GaI4In2Li [P2/m, #10] was studied in GAM, where its hole eff. mass (directional harmonic avg.) equals 0.387 mₑ.

Al2AsBiH2Rb2 [Pm, #6] was studied in DFT-r2SCAN (remark: doubtful), where its hole eff. mass (directional harmonic avg.) equals 0.327 mₑ.

O8Pb3Sb2 [C2/m, #12] ((001) biaxial strain, ε = -3%) was studied in r²SCAN+rVV10, where its hole eff. mass (directional harmonic avg.) equals 1.464 mₑ, its E(ε) − E(0) equals 6.505 meV atom⁻¹ and its ⟨σ_∥⟩ (tension positive) equals -1.843 GPa.

Within DFT (LDA), InSeCl (indium selenochloride) [P3m1, #156] (remark: doubtful: it relaxed to a cell whose proportions differ from the given one's by over 8%) is found to have a hole eff. mass (directional harmonic avg.) of 0.454 mₑ.